[B1WC] β-molybdenum disilicide, (10-10) in-plane biaxial strain of +2.4%: computed smallest direct gap = 1.288 eV